Calculated properties

We ran r2SCAN on a substitutional silicon impurity at the oxygen site in rhombohedral YOF (remark: this charge state isn't settled) and found that its local moment on the Si atom (charge +1, in its PAW sphere) is 0.25 μB, its local moment on the Si atom (charge -1, in its PAW sphere) is 0.24 μB and its local moment on the Si atom (charge -3, in its PAW sphere) is -0.01 μB.
We ran r2SCAN+rVV10 on Si on Se's site in cristobalite-like GeSe2 (I-42d) and found that its local moment on the Si atom (charge -1, in its PAW sphere) is 0.02 μB.
When silicon in an interstitial position in quartz-type GeO<sub>2</sub> is calculated with r2SCAN (remark: the spin is unsure; a lower state may be missing; the guest may have taken a host atom's site; this charge state isn't settled), the local moment on the Si atom (charge +3, in its PAW sphere) is 0.00 μB.
We ran r2SCAN on a substitutional silicon impurity at the nitrogen site in GaN (remark: the spin is unsure) and found that its local moment on the Si atom (charge +1, in its PAW sphere) is 0.39 μB and its local moment on the Si atom (charge 0, in its PAW sphere) is 0.19 μB.
We ran r2SCAN on a substitutional silicon impurity at the nitrogen site in AlN (remark: the spin is unsure) and found that its local moment on the Si atom (charge +1, in its PAW sphere) is 0.46 μB.
We ran r2SCAN on a substitutional silicon impurity at the oxygen site in YAG (Y<sub>3</sub>Al<sub>5</sub>O<sub>12</sub>) (Ia-3d) and found that its local moment on the Si atom (charge -1, in its PAW sphere) is 0.23 μB.
When silicon in an interstitial position in sapphire (Al<sub>2</sub>O<sub>3</sub>) is calculated with r2SCAN (remark: the spin is unsure; a lower state may be missing), the local moment on the Si atom (charge +3, in its PAW sphere) is 0.29 μB.